[GGA-PBEsol] Sr₄SbP₂ (I4̄2d), Xeᵢ[0], cell size N_atoms = 28 (remark: doubtful: the cells may differ in a second way, such as a distortion that only some of them made, so their differences needn't come from the stated change): density of states within about 0.4 eV of the Fermi level = 0.034 states/eV per atom